With TPSS, we obtain for zirconium titanate (ZrTiO4) (space group P-4m2) a V/N of 10.6 Å³/atom.
Calculations on CoCu3 (space group Cmmm) with GGA-PBEsol yield a longitudinal wave speed cL in a polycrystal of 5.415 km/s, a speed of sound (shear waves, polycrystal) of 2.745 km/s and a Debye temperature ΘD from the average sound velocity of 411.0 K.
With r2SCAN meta-GGA, we obtain for Ga2NP (space group P3m1) a near-Fermi-level density of states (DOS, window half-width ≈ 0.2 eV) of 0.059 states/eV per atom, a Voigt–Reuss–Hill shear modulus of 63.54 GPa, an E_Hill of 161.2 GPa, a c11 of 193.9 GPa, a c12 of 81.02 GPa and a c13 of 57.60 GPa.
With GGA-PBE, we obtain for Ti4MoC5 (space group R-3m) a formation energy from the elements of -0.74 eV per atom.
Calculations on WC-type hafnium monosulfide with r2SCAN meta-GGA yield a V/N of 17.0 Å³/atom.
Calculations on antimony pentoxide (Sb2O5) (space group P2_1/c) (under biaxial strain of +0.8% in the (100) plane) with GGA-PBEsol (remark: doubtful: this method may have relaxed the cell to another structure than the given one) yield a calculated minimum direct band gap of 0.405 eV.
Calculations on sodium thallide (NaTl) (space group Fd-3m) (under biaxial strain of +3% in the (110) plane) with PBE+D4 yield a near-Fermi-level density of states (DOS, window half-width ≈ 0.2 eV) of 0.424 states/eV per atom, an average band velocity magnitude at EF of 6.555 10⁵ m/s, an energy difference ΔE with respect to the unstrained lattice of 5.635 meV per atom and a mean in-plane stress σ∥ (positive = tensile) of 0.979 GPa.
With HSE06 hybrid DFT, we obtain for Ga7P2As5 (space group R3m) a calculated band-gap energy of 1.65 eV.
Calculations on MnPtGa (space group P6_3/mmc) ((0001) biaxial strain, ε∥ = -2.4%, ε⊥ = 0) with DFT-LDA yield a near-Fermi-level density of states (DOS, window half-width ≈ 0.2 eV) of 0.539 states/eV per atom, a spin polarization ratio near the Fermi energy of -29.03 %, a maximum local spin moment of 2.841 μ_B, an energy difference ΔE with respect to the unstrained lattice of 27.73 meV per atom and a mean in-plane stress σ∥ (positive = tensile) of -14.12 GPa.
Calculations on GeSi7 (space group Pmm2) (at 4 GPa) with DFT-LDA yield a calculated band-gap energy of 0.39 eV.
Calculations on AuSbAsBr (space group R3m) with GGA-PBEsol yield a formation energy from the elements of -0.04 eV per atom.
Calculations on GeTi3O8 (space group P312) (-3% uniaxial strain along [0001]) with r2SCAN meta-GGA (remark: without LO-TO splitting) yield a highest Γ-point phonon frequency of 1060 cm-1.